Computed values

With HSE06, we obtain for the point defect Mgᵢ in cubic BN a nearest-neighbour distance d_NN of Mg (neighbour: B), charge +2 of 1.80 angstrom, a nearest-neighbour distance d_NN of Mg (neighbour: N), charge +1 of 1.77 angstrom and a nearest-neighbour distance d_NN of Mg (neighbour: N), charge 0 of 1.76 angstrom.